Calculated properties

* Ni3Cu2Ga in Cmmm, (100) surface, 11.0 Å film: r2SCAN+rVV10 calculated band gap 0.00 eV
* MnPt4Zn3 in Pmmm, #47: HISS calculated band gap 0.00 eV